α-cristobalite SiO<sub>2</sub>(101) surface with 4.9 single silanol groups per nm², band of the Si-O stretch of OH bonded to Si (mixed with the motion of the slab's own bonds; the lower in wavenumber of 2 such; one mode per cell) at the reacting site after the step O-H* + SiH3(NiPr2) → O-SiH3* + HNiPr2, 1.6 nm² cell by rev-vdW-DF2 (remark: such values missed their lab check in r2SCAN+rVV10; another conformer than in r2SCAN+rVV10; the product may have lower forms) -> harmonic normal-mode frequency 912 cm^-1
gaseous SiEt(OMe)2, name: ethyldimethoxosilicon by binary-encounter-Bethe (BEB) theory on Hartree-Fock orbitals with an ωB97M-V threshold (remark: this method missed its lab check) -> maximum total electron-impact ionization cross section 16.8 Å²
bare Ir(111), band of the Ir-O stretch of O bonded to Ir and Mo (mixed with the Mo-Cl stretch of Cl bonded to Ir and Mo; one mode per cell) at the reacting site after the step MoO2Cl2 → MoOCl2* + O*, 1.0 nm² cell by DFT (PBEsol) (remark: not checked against measurements; the product may have lower forms) -> integrated IR absorption intensity per cell, polarised along the surface normal 0.1 km/mol
a Si dangling bond (backed by three Si) with Sb in place of the Si near the interface of HfO2 on Si(001), 0.6 Å into the Si from interface 1, the upper (001) face of Si against HfO2 by HSE06 hybrid DFT (remark: one site in one model) -> net magnetic moment (spin only) in charge state 0 0.00 μB, shortest bond distance from the Sb atom, to a neighbouring Si, charge state 0 2.565 angstrom, intrinsic atomic orbital charge, Sb atom, q = 0 0.02 e
bare Co(0001), ordered monolayer of the thiol C18H38S (R-SH → RS* + ½ H2, R = octadecyl), 4.76 molecules per nm², 1 per cell by rev-vdW-DF2 -> number of gauche dihedrals in the tail chains 0 per cell, mean molecule–substrate bond count 3 per molecule, mean S_ads–Co_surf bond length 2.26 angstrom
orthorhombic TiSi (Pnma, no. 62), Y solute, rich limits set by the pure elements or spontaneous vacancies, ignoring other compounds by RPBE on r2SCAN geometries (remark: the same calculation in r2SCAN missed its lab check) -> activation energy for Ti-vacancy-mediated diffusion at equilibrium under Ti-rich conditions, referenced to the most stable site 6.12 eV, activation energy for Ti-vacancy-mediated diffusion at equilibrium under Si-rich conditions, referenced to the most stable site 4.64 eV
splitting of Ru(CH<sub>2</sub>CHCHCH<sub>2</sub>)(CO)<sub>3</sub>* into Ru(CO)<sub>3</sub>* and CH<sub>2</sub>CHCHCH<sub>2</sub>* on the (0001) face of ruthenium with preadsorbed oxygen at 10.1 × 10¹⁴ cm⁻², 1.59 nm² cell by harmonic transition-state theory on rev-vdW-DF2 (remark: this method missed its lab check on clean surfaces' barriers; a ligand is bound by another atom than usual; the barrier may be too high, as the path starts above the reactants' lowest state; only an estimate, as no saddle converged; may be too fast, as any rise to the separated fragments isn't counted) -> log10(k<sub>1</sub>/s⁻¹), forward step, T = 200 °C 7.9, log10(k<sub>1</sub>/s⁻¹), forward step, T = 300 °C 9.4, log10(k<sub>1</sub>/s⁻¹), forward step, T = 400 °C 10.5
the reaction SiH3CH3* → SiH2CH3* + H* on Si-terminated PtSi(011) (axes b < a < c) precovered with 3.8 CH3 per nm², 1.58 nm² cell by RPBE//rev-vdW-DF2 (remark: the reactant is unbound in this method, so this means little) -> E<sub>a</sub> from the adsorbed reactant 0.77 eV
hydroxylated monoclinic ZrO2(-111), with 4.5 bridging OH per nm², reaction O-H* + ZnEt2 → O-ZnEt* + C2H6 (first ligand exchange), 1.33 nm² cell by r2SCAN+rVV10 -> ΔE<sub>ZPE</sub> for the forward barrier from the adsorbed state 0.00 eV, ΔE<sub>ZPE</sub> of the TS, referenced to infinitely separated reactants -0.02 eV, reaction zero-point energy change ΔZPE (infinitely separated reactants to infinitely separated products) 0.00 eV
homogeneous gas-phase protolytic reaction between RuH<sub>2</sub>(O)F<sub>2</sub> and H<sub>2</sub> producing RuH<sub>3</sub>(O)F and HF by ωB97X-D3(BJ) (remark: a species has a lower, rearranged form) -> reacting Ru-F bond length in reactant 1 1.87 angstrom, Mayer bond order of the first reactant's reacting ruthenium–fluorine bond 0.75, atomic charge of Ru in the first reactant from Hirshfeld population analysis 0.75 e
hexagonal SiC (P6<sub>3</sub>mc, no. 186), wurtzite structure, in shear on (0001) along [1-100], other stresses relaxed by r2SCAN meta-GGA -> relative volume change at 21% shear strain -0.6 %, relative volume change at 24.5% shear strain -0.8 %, relative volume change at 28% shear strain -1.2 %, relative volume change at 31.5% shear strain -1.7 %, relative volume change at 33.2% shear strain -2.0 %, relative volume change at 35% shear strain -2.4 %
the gas-phase protolysis MoHCp(CO)3 + HCl → MoCpCl(CO)3 + H2 by transition-state theory with Eckart tunneling on PW6B95-D3(BJ)//ωB97X-D3(BJ) (remark: the same calculation in ωB97M-V missed its lab check on rates) -> decadic logarithm of the reaction rate constant in cm³ per molecule per second at 100 °C in the high-pressure limit -31.9, decadic logarithm of the reaction rate constant in cm³ per molecule per second at 200 °C in the high-pressure limit -27.8, decadic logarithm of the reaction rate constant in cm³ per molecule per second at 300 °C in the high-pressure limit -25.1, decadic logarithm of the reaction rate constant in cm³ per molecule per second at 400 °C in the high-pressure limit -23.2
hydroxylated α-Al2O3(0001), with 15.3 bridging OH per nm², band of the symmetric C-H stretch of CH3 bonded to O (2 modes per cell) at the reacting site after the step O-H* + SiPh(OMe)3 → O-SiPh(OMe)2* + MeOH, 1.4 nm² cell by r2SCAN+rVV10 (remark: not checked against measurements; the product may have lower forms) -> integrated IR absorption intensity per cell, polarised along the surface normal 53 km/mol
cubic Cu (Fm-3m, no. 225), (100) cleavage through a layer of substitutional Ni on Cu sites, 3.92 Ni per nm² or 1 per 4 primitive cells of the plane, neutral cell, cut between atomic planes 1.79 Å apart by r2SCAN meta-GGA (remark: this method missed its lab check) -> relaxed ΔW<sub>sep</sub> per Ni atom (bulk-to-surface E<sub>seg</sub>, negative if embrittling) 0.38 eV, relative change in relaxed W<sub>sep</sub> vs. the pure crystal 6.9 %
In-Ga-Zn oxide (amorphous, 1:4:1 metal atomic ratio), In atom (with a share of the trapped electrons; neighbours O at 2.25, 2.30, 2.35 and 2.44 Å; nearest metal Zn at 3.21 Å; 2.29 Å from the defect) at an O vacancy (charge 0; the missing O was bonded to 1 In, 1 Ga and 1 Zn; nearest metals In at 2.3 Å, Zn at 2.3 Å, Ga at 2.6 Å, Ga at 2.6 Å and Zn at 3.2 Å) by r2SCAN meta-GGA (remark: not checked against measurements; a learned potential made the glass; it may ionize in a larger cell; includes a lasting rearrangement of the glass; with the core hole its sign may differ) -> initial-state contribution to the In 1s binding energy shift from the average over In atoms in the defect-free film -0.16 eV, initial-state indium 1s core-electron binding energy minus that of the same atom without the defect -0.45 eV
amorphous In-Ga-O with In:Ga = 1:2, In atom (neighbours O at 2.11, 2.19, 2.19, 2.24, 2.24, 2.38 and 2.51 Å; nearest metal Ga at 3.19 Å; 3.24 Å from the defect) at interstitial H (charge +1; as a hydroxyl; nearest metals Ga at 2.3 Å, Ga at 2.4 Å, In at 2.5 Å, Ga at 3.0 Å and In at 3.0 Å) by HSE06 ΔSCF on r2SCAN geometries (remark: not checked against measurements; a learned potential made the glass; without the cell's charged background, about 0.2 eV higher per unit of positive charge) -> ΔBE(In 3d) relative to the In mean in the defect-free film 0.42 eV
ordered Hf<sub>0.5</sub>Zr<sub>0.5</sub>O<sub>2</sub> (Pc, no. 7), Cr<sub>Hf</sub> defect, polar orthorhombic phase, Hf and Zr in alternate (001) planes, charge -1, spin 3/2, about C1 symmetry, nucleus: Zr with 7 O at 2.04 to 2.27 Å, 3.36 Å from the atom with the most spin by PBEsol on HSE06 geometries -> ∫(ρ↑ − ρ↓) dV over the atom's Voronoi cell 0.003 electrons
cubic VN (Fm-3m, no. 225), in tension along [110], other stresses relaxed by r2SCAN meta-GGA (remark: in r2SCAN the structure is unstable, or nearly so, even before it's strained) -> transverse strain ε_[001] under an applied tensile strain of 15% -3.1 %, transverse strain ε_[001] under an applied tensile strain of 17.5% -3.6 %, transverse strain ε_[001] under an applied tensile strain of 20% -4.1 %, transverse strain ε_[001] under an applied tensile strain of 22.5% -4.6 %, transverse strain ε_[001] under an applied tensile strain of 25% -5.1 %, transverse strain ε_[001] under an applied tensile strain of 27.5% -5.6 %
HfO2/SiO2 on Si(110), Hf atom (bonded to 5 O at 1.97 to 2.16 Å; 2.1 Å from the defect's centre; 3.2 Å into the amorphous HfO2 from the SiO2/HfO2 interface nearest the channel's upper face) at an O vacancy (charge 0; 2.9 Å into the amorphous HfO2 from the SiO2/HfO2 interface nearest the channel's upper face) in a stack by HSE06 hybrid DFT (remark: one small model of the interface) -> ground-state IAO charge of Hf 1.30 e
cubic ordered In<sub>0.25</sub>Al<sub>0.75</sub>As (P-43m, no. 215), Ta<sub>i</sub> defect, an ordered alloy by DD-RSH-CAM (remark: a lower state may be missing; this method missed its lab check on levels) -> 300 K emission peak width (FWHM) for capture of a VBM hole by the +1 charge state 0.23 eV
In-Ga-Zn oxide (amorphous, 5:1:6 metal atomic ratio), O vacancy holding one H (charge +1) by r2SCAN meta-GGA (remark: not checked against measurements; a learned potential made the glass; without the cell's charged background, about 0.2 eV higher per unit of positive charge; with the core hole its sign may differ; some sites include a lasting rearrangement of the glass) -> initial-state O 1s core-electron binding energy shift (ΔCEBE) from the same atoms in the defect-free host, averaged over O within 4 Å of the defect, mean of 21 sites sampled 0.09 eV, initial-state O 1s BE shift (avg. over O within 4 Å of the defect vs. same atoms without it, min. of 21 sites) -0.04 eV, O 1s core-level shift ΔE<sub>B</sub> in the initial-state approximation, averaged over all O within 4 Å of the defect and referenced to those atoms without the defect (highest value among 21 sites) 0.20 eV
YAG (Y3Al5O12) (Ia-3d), Co on Y's site by DD-RSH-CAM (remark: a further charge may be stable; this method missed its lab check) -> lowest stable net charge -1 e
gas-phase dissociation LaCp2H⁺ (rearranged) → LaCp2 + H⁺ by ωB97M-V//ωB97X-D3(BJ) (remark: not checked against measurements) -> reaction energy for dissociation at 0 K 9.89 eV
the reaction Si2H6* + F* → SiH3SiH2* + HF* on Si-terminated Mo3Si(110) precovered with 14.8 F per nm², 1.35 nm² cell by harmonic transition-state theory on RPBE//rev-vdW-DF2 (remark: the surface itself rearranges; the layer rearranges into a lower form than its reference; it may split as it lands; the layer has a lower arrangement that the search missed; the barrier may be too high, as the path starts above the reactants' lowest state; the layer rearranges into a higher form than its reference, and a lower one may exist; may include a further rebuilding of the surface) -> base-10 logarithm of the per-site forward rate constant in s⁻¹ at 200 °C and unit coverages -18.7, base-10 logarithm of the per-site forward rate constant in s⁻¹ at 300 °C and unit coverages -13.5, base-10 logarithm of the per-site forward rate constant in s⁻¹ at 400 °C and unit coverages -9.9